Computed values

r2SCAN predicts that rhombohedral ScLiS2 in R-3m has a lowest optical phonon at the zone centre (negative if imaginary) of -137.3 cm⁻¹, a mean electronic relative permittivity of 4.829, a long-wavelength refractive index (mean over directions) of 2.197 and a birefringence (extraordinary less ordinary index) of -0.462. r2SCAN predicts that Mg2CdZnTe4 in Pmm2 (+2.25% shear strain between [010] and [100]) has a lowest optical phonon at the zone centre (negative if imaginary) of 36.75 cm⁻¹, a mean electronic relative permittivity of 6.177 and a long-wavelength refractive index (mean over directions) of 2.485. PBEsol predicts that tetragonal TaTiSi in I4/mmm has a lowest optical phonon at the zone centre (negative if imaginary) of 101.5 cm⁻¹. PBEsol gives cubic MoCu3 in Fm-3m a lowest optical phonon at the zone centre (negative if imaginary) of 175.2 cm⁻¹. GFN1-xTB (tight binding) gives trigonal Ge4Si3C in P3m1 a lowest optical phonon at the zone centre (negative if imaginary) of 47.72 cm⁻¹. PBEsol predicts that rhombohedral Sr2PdPt in R3m (on the lattice of Sr2PdCu) has a lowest optical phonon at the zone centre (negative if imaginary) of 79.24 cm⁻¹. r2SCAN gives tetragonal In3PTe2 in I4/mmm (remark: doubtful: it relaxed to a cell whose proportions differ from the given one's by over 8%) a lowest optical phonon at the zone centre (negative if imaginary) of 35.32 cm⁻¹. EAM (force field) predicts that Pt3Au2Cu in P-3m1 (-1% uniaxial strain along [1-100]) has a lowest optical phonon at the zone centre (negative if imaginary) of 29.76 cm⁻¹. r2SCAN gives Zr5Nb in C2/m a lowest optical phonon at the zone centre (negative if imaginary) of -59.42 cm⁻¹. r2SCAN predicts that Mg2Cd2Zn2SO5 in C2 has a lowest optical phonon at the zone centre (negative if imaginary) of 78.94 cm⁻¹. LDA gives B2 KH (+1.2% biaxial strain in the (001) plane) a lowest optical phonon at the zone centre (negative if imaginary) of 461.0 cm⁻¹, a mean electronic relative permittivity of 3.385, a long-wavelength refractive index (mean over directions) of 1.840 and a birefringence (extraordinary less ordinary index) of -0.005. As measured, unstrained KH (Fm-3m) has a refractive index of 1.453 (at 589 nm, 298 K). r2SCAN predicts that trigonal SnGeSi in P-3m1 (+1.8% shear strain between [11-20] and [1-100]) has a lowest optical phonon at the zone centre (negative if imaginary) of 43.85 cm⁻¹.